PBEsol run on HfMoCP in P3m1 finished: density = 9.818 g/cm³, mean distance to the nearest neighbour = 2.303 Å, lattice constant a = 3.119 Å, lattice constant c = 6.373 Å, mean distance from the P site to its 6 nearest neighbours = 2.539 Å